Calculated properties

With HSE06, we obtain for Ni8MnRh15O32 (P1) a mass per unit volume of 7.05 g/cm3 and an energy above the convex hull of competing phases of 4 meV per atom.
With r2SCAN, we obtain for Lu4Hf3O12 (R-3) a mass per unit volume of 9.95 g/cm3, an energy above the convex hull of competing phases of 85 meV per atom and a cohesion energy of 7.48 eV/atom.
Calculations on Ti6Ga2O (Fm-3m) with r2SCAN yield a mass per unit volume of 5.55 g/cm3, an energy above the convex hull of competing phases of 27 meV per atom and a cohesion energy of 5.02 eV/atom.
Calculations on Th4Ge3Sb (Cmmm) with r2SCAN yield a mass per unit volume of 8.96 g/cm3, an energy above the convex hull of competing phases of 4 meV per atom, a cohesion energy of 5.72 eV/atom and a N(E<sub>F</sub>) of 0.36 per eV per atom.
With r2SCAN, we obtain for trigonal Al1 Co2 Fe2 Ni1 (P-3m1) a mass per unit volume of 7.54 g/cm3, an energy above the convex hull of competing phases of 74 meV per atom, a cohesion energy of 4.80 eV/atom and a N(E<sub>F</sub>) of 0.79 per eV per atom.
Calculations on tetragonal Be1 Mg1 Se2 (I-42d) with r2SCAN+rVV10 yield a mass per unit volume of 3.76 g/cm3, an energy above the convex hull of competing phases of 53 meV per atom and a cohesion energy of 3.93 eV/atom.
Calculations on tetragonal Ge1 In2 Te1 (I-42d) with r2SCAN+rVV10 yield a mass per unit volume of 5.54 g/cm3, an energy above the convex hull of competing phases of 6 meV per atom and a cohesion energy of 3.18 eV/atom.
Calculations on tetragonal strontium selenate (I4<sub>1</sub>/a) with r2SCAN yield a mass per unit volume of 4.59 g/cm3, an energy above the convex hull of competing phases of 9 meV per atom and a cohesion energy of 4.46 eV/atom. In the lab, SrSeO4 (orthorhombic) shows a density of 4.23 g/cm³.
Calculations on trigonal O8 P3 Rb1 (P-3) with r2SCAN yield a mass per unit volume of 3.27 g/cm3, an energy above the convex hull of competing phases of 1 meV per atom and a cohesion energy of 5.04 eV/atom.
With r2SCAN, we obtain for K2NiF4-type barium orthostannate a mass per unit volume of 6.54 g/cm3 and an energy above the convex hull of competing phases of -31 meV per atom. Measurements on Ba2SnO4 (I4/mmm) find a density of 6.4 g/cm³ (nanostructure, experimental, nanocrystalline powder, hydrostatic in toluene).
Calculations on trigonal N1 Zr6 (P-31m) with r2SCAN+rVV10 yield a mass per unit volume of 6.49 g/cm3, an energy above the convex hull of competing phases of 21 meV per atom, a cohesion energy of 6.40 eV/atom and a N(E<sub>F</sub>) of 0.84 per eV per atom.
With r2SCAN+rVV10, we obtain for wurtzite-stannite Cu<sub>2</sub>MgSiSe<sub>4</sub> a mass per unit volume of 4.74 g/cm3, an energy above the convex hull of competing phases of 22 meV per atom and a cohesion energy of 3.84 eV/atom. As measured, it has a density of 4.676 g/cm³ (orthorhombic, single crystal, calculated from X-ray cell).
With r2SCAN+rVV10, we obtain for ZrF4 (I4/mmm) a mass per unit volume of 4.22 g/cm3, an energy above the convex hull of competing phases of 139 meV per atom and a cohesion energy of 5.83 eV/atom. Experimentally, ZrF4 (C2/c) has a cohesive energy of 5.85 eV per atom (heats of formation). Experimentally, ZrF4 (monoclinic, C2/c) has a density of 4.54 g/cm³.
With r2SCAN+U, we obtain for monoclinic Cu15 Ge1 Mg8 O32 (C2/m) a mass per unit volume of 4.67 g/cm3 and a N(E<sub>F</sub>) of 0.118 per eV per atom.
With r2SCAN, we obtain for orthorhombic Ba4 Cu1 Pd3 (Pmm2) a mass per unit volume of 6.21 g/cm3, an energy above the convex hull of competing phases of 19 meV per atom, a cohesion energy of 3.49 eV/atom and a N(E<sub>F</sub>) of 0.44 per eV per atom.
Calculations on monoclinic N2 Si1 Sr1 (P2<sub>1</sub>/c) with r2SCAN yield a mass per unit volume of 4.33 g/cm3, an energy above the convex hull of competing phases of -89 meV per atom and a cohesion energy of 5.39 eV/atom.
Calculations on NiCd4Zn3Sn8Sb16 (I-4) with r2SCANh yield a mass per unit volume of 5.76 g/cm3 and an energy above the convex hull of competing phases of 41 meV per atom.
With r2SCAN, we obtain for Mg3Au2Sn (P4/mmm) a mass per unit volume of 8.30 g/cm3, an energy above the convex hull of competing phases of 56 meV per atom, a cohesion energy of 2.98 eV/atom and a N(E<sub>F</sub>) of 0.30 per eV per atom.
With r2SCAN, we obtain for Ge3SiO8 (P3221) a mass per unit volume of 3.88 g/cm3, an energy above the convex hull of competing phases of 51 meV per atom and a cohesion energy of 5.32 eV/atom.
With r2SCAN+U, we obtain for hexagonal Ga1 O3 V1 (P6<sub>3</sub>/mmc) a mass per unit volume of 5.40 g/cm3 and an energy above the convex hull of competing phases of 63 meV per atom.
Calculations on monoclinic Bi1 Sc1 Te3 (P2<sub>1</sub>/m) with r2SCAN+rVV10 yield a mass per unit volume of 6.39 g/cm3, an energy above the convex hull of competing phases of 27 meV per atom and a cohesion energy of 3.66 eV/atom.
Calculations on CaFe2O4-type BaHo<sub>2</sub>O<sub>4</sub> with r2SCAN+rVV10 yield a mass per unit volume of 8.32 g/cm3 and an energy above the convex hull of competing phases of -13 meV per atom.
Calculations on hexagonal C2 Nb3 Sn1 (P6<sub>3</sub>/mmc) with r2SCAN yield a mass per unit volume of 8.18 g/cm3, an energy above the convex hull of competing phases of 33 meV per atom, a cohesion energy of 6.81 eV/atom and a N(E<sub>F</sub>) of 0.48 per eV per atom.
Calculations on orthorhombic Cu1 Er2 Ge6 (Amm2) with r2SCAN yield a mass per unit volume of 8.09 g/cm3, an energy above the convex hull of competing phases of 69 meV per atom and a N(E<sub>F</sub>) of 0.21 per eV per atom.